First-principles data

When SiSe (silicon monoselenide) in Pnma, no. 62 is calculated with r2SCAN+rVV10, the density is 4.06 g/cm³, the energy above competing phases is 404 meV/atom and the cohesive energy is 3.73 eV/atom.